DFT results

PbIn₂P₂ (Cmcm, no. 63) (-1.6% strain applied along the [100] axis) was studied in PBEsol, where its volume equals 24.0 A^3/atom.
Within SevenNet-0 (machine-learned potential), TiSiO₄ (P-42₁m, no. 113) is found to have a Voigt–Reuss–Hill shear modulus of 133.0 GPa, a VRH-averaged elastic modulus E of 337.7 GPa, a c11 of 317.1 GPa, a c12 of 173.6 GPa, a c13 of 180.5 GPa and a c33 of 560.5 GPa.